Computed values

Within r2SCAN on HSE06 geometries, B on Ga's site next to interstitial N in wurtzite GaN (P63mc) (charge 0, spin 1/2, about Cs symmetry, nucleus: Ga with 4 N at 1.91 to 1.95 Å, 3.64 Å from the atom with the most spin, mean of 2 alike) is found to have a quadrupole coupling eQVzz/h of ⁶⁹Ga of -10.4 MHz and a net spin on the atom (in its Voronoi cell) of 0.001 electrons.